First-principles data

Task: estimate the MACE-MPA-0+D3(BJ) (machine-learned potential) result for AlInCu$_{2}$O$_{4}$ (space group C2/m, no. 12).
Answer: formation energy -1.7 eV per atom

Q: What does MACE-MPA-0+D3(BJ) (machine-learned potential) give for NbTaNa$_{2}$O$_{6}$ (space group R3m, no. 160)?
A: The formation energy is -2.7 eV per atom.

Task: estimate the rVV10 result for Ge$_{4}$STe$_{2}$Se (space group Pm, no. 6).
Answer: formation energy -0.2 eV per atom

Q: What does GGA-PBEsol give for TiLaGe$_{2}$ (space group Cmcm, no. 63)?
A: The formation energy is -0.7 eV per atom.